Calculated properties

With rev-vdW-DF2//r²SCAN+rVV10, we obtain for the etch step (*O)2SiF2 + HCl(g) → (*O)SiClF2 + *OH (HCl breaking the Si-O back bond; once the site has reacted with 1 HF) on α-quartz SiO2(10-10) with 7.6 vicinal silanols per nm² (1.31 nm² cell) (remark: r2SCAN+rVV10 missed its lab check on barriers) an energy barrier from the adsorbed reactants to the transition state of 1.45 eV, an energy of the transition state with respect to the infinitely separated reactants of 1.05 eV and an activation energy of the reverse reaction of 0.77 eV. Calculations on the reaction SiH2Cl2(g) → SiHCl2* + H* (dissociative adsorption) at two top atoms that face each other across a trough (bare Si and bare Si) on H-covered Si(110) surface, apart from the reacting sites (1.25 nm² surface cell) with rev-vdW-DF2//r²SCAN+rVV10 (remark: r2SCAN+rVV10 missed its lab check on barriers; a barrierless path may exist) yield an activation barrier from the adsorbed state of -0.04 eV, an E_TS − E(separated reactants) of -0.32 eV, a reverse reaction barrier of 2.02 eV and an overall energy barrier (largest rise from any state to a later one) of 0.00 eV. Calculations on the etch step (*N)2(*NH)Si(NH2) + H2O(g) → (*N)2(*NH)Si(OH) + NH3(g) (H2O replacing NH2) on a-Si3N4 surface at coverages of 4.3 nm⁻² for NH2 and 4.3 nm⁻² for NH (scission of the 1.71 Å bond at the Si with starting Si-N bonds of 1.71, 1.71, 1.81 and 1.85 Å, in-plane cell area 1.16 nm²) with r²SCAN+rVV10 (remark: this method missed its lab check on barriers; its edge-sharing tetrahedra may be unusually reactive; one patch of a glass that a learned potential made; one site of one small amorphous model; other bonds change too; the surface is metastable, as it has a lower form) yield an energy barrier from the adsorbed reactants to the transition state of 1.63 eV. Calculations on the etch step *HfF4 + HCl(g) → *HfF4-Cl + H (on 1 O), where Cl is shared with Hf (HCl splitting its H-Cl bond) on non-crystalline HfO2 with 6.7 F atoms per square nanometre (one Hf at the site coordinated before the step to O at 1.96, 2.03 and 2.03 Å and F at 2.16, 2.18, 2.25 and 2.43 Å, 1.19 nm² simulation cell) with rev-vdW-DF2//r²SCAN+rVV10 (remark: not checked against measurements; a barrierless path may exist; a higher saddle may lie on the way; one patch of a glass that a learned potential made; one site of one small amorphous model; the saddle covers only a later part of the step; the saddle may be that of another motion; the surface is metastable, as it has a lower form) yield an activation barrier relative to the initial state of 0.37 eV and an E_TS − E_separated reactants of -0.44 eV. With ωB97M-V//r²SCAN+rVV10 with a CCSD(T) cluster correction, we obtain for the etch step (*Ge)3GeF + H2O(g) → (*Ge)3Ge(OH) + HF(g) (H2O replacing F) on Ge(111), with one F on each top Ge atom (1.25 nm² cell) (remark: r2SCAN+rVV10 missed its lab check on barriers) an intrinsic activation energy (relative to the adsorbed reactant) of 0.81 eV, an E_TS − E_separated reactants of 0.27 eV, an energy barrier of the back reaction from the adsorbed products of 0.60 eV and an effective activation energy E_a,eff (largest uphill climb from any state to a later one, desorption included) of 0.81 eV. With HSE06-D3(BJ)//r²SCAN+rVV10 with a ωB97M-V cluster correction, we obtain for the etch step (*Ge)(*Si)(*SiH)Ge(OH) + H2O(g) + H2O(g) → (*Si)(*SiH)Ge(OH)2 + *GeH + H2O(g) (H2O breaking the Ge-Ge back bond, with a second H2O as the proton's relay) on dimerized Si0.5Ge0.5(100)-(2×1) with all dimer atoms singly capped by hydrogen (reacting Ge with initial Ge–O 1.81 Å, Ge–Si 2.40 and 2.47 Å and Ge–Ge 2.45 Å, 2.45 Å bond cleaved, 1.22 nm² supercell) (remark: r2SCAN+rVV10 missed its lab check on barriers; one random arrangement of the alloy) an energy barrier from the adsorbed reactants to the transition state of 2.31 eV, an energy of the transition state with respect to the infinitely separated reactants of 1.40 eV and an energy barrier for the back reaction from the adsorbed product complex of 1.29 eV.